Simulation summary

Q: What does r2SCAN give for S migration by the interstitial mechanism in TaN [P-62m] (at rest S takes a site of N and pushes that atom out, at the highest saddle for diffusion in three dimensions, S next to 5 Ta and 4 N, host N displaced off the lattice sites)?
A: The smallest ħω of the three localized S modes in a rigid host lattice is 30 meV, the ħω_2 of S in the frozen host (ω<sub>1</sub> ≤ ω<sub>2</sub> ≤ ω<sub>3</sub>) is 62 meV and the highest vibrational mode energy ħω of S (host atoms fixed) is 76 meV.